First-principles data

At the OFR2 level, a neutral nitrogen vacancy defect (next to 6 Zr) in HfN4Zr3 (P-6m2, no. 187) (32-atom cell) shows a density of states within about 0.4 eV of the Fermi level of 0.314 states/eV per atom.